First-principles data

Within one-shot HSE06 on r²SCAN+rVV10 orbitals and geometries, a vacuum-separated Hf$_{0.5}$Zr$_{0.5}$O$_2$ (001) slab containing 6 cation planes and constructed from the nonpolar orthorhombic structure (space group Pbcn) (indexed on a 5.0 × 5.7 × 5.2 Å cell, Hf and Zr in alternate planes, with 1 H2O taken up on each face per 28 Å² cell) (remark: not checked against measurements; sensitive to the arrangement of H) is found to have an ionization energy shift with respect to the bare film (referenced to the bulk band edge, average of both faces) of -0.88 eV.

Within one-shot HSE06 on r²SCAN+rVV10 orbitals and geometries, a free-standing (001) film of 6 cation layers cut from monoclinic (P21/c) ZrO2 (with 2 HCl taken up on each face per 27 Å² cell) (remark: not checked against measurements; sensitive to the arrangement of H) is found to have an ionization energy shift with respect to the bare film (referenced to the bulk band edge, average of both faces) of 1.38 eV.

Within one-shot HSE06 on r²SCAN+rVV10 orbitals and geometries, a free-standing (111) film of 5 cation layers cut from polar orthorhombic (Pca21) HfO2 (polar axis c, with 4 H2O taken up on each face and 1 × (H⁺ taken off on the positive face and H⁺ added on the negative face) per 45 Å² cell) (remark: not checked against measurements; some molecules are loosely bound and turn easily; sensitive to the arrangement of H) is found to have an ionization energy shift with respect to the bare film (referenced to the bulk band edge, average of both faces) of -1.67 eV.